We ran DFT-PBEsol on Rb2GeF6 [P-3m1] and found that its formation energy from the elements is -2.8 eV per atom.
When the (0 1 0) face of K1 O3 Ta1 [C2/c] (10.6-Å-thick slab) is calculated with vdW-DF, the calculated energy band gap is 3.3 eV. Experiment gives K1 O3 Ta1 (Pm-3m) a band gap of 3.6 eV (n-type).
We ran DFT-HSE06 on a neutral Zn vacancy (4-fold site) in Ca2Pt4Zn3Ga [P-4m2] (30-atom cell) and found that its density of states within about 0.4 eV of the Fermi energy is 0.262 states/eV per atom.
When SrPbTa2O7 [C2] is calculated with DFT-r2SCAN, the calculated energy band gap is 3.4 eV.